When Mo5As4 [#87] is calculated with DFT-PBE, the magnetic moment is 0.00 μB/atom.
When HoCrTeO6 [#163] is calculated with r²SCAN+U (remark: 4f moments left out), the magnetic moment is 0.00 μB/atom.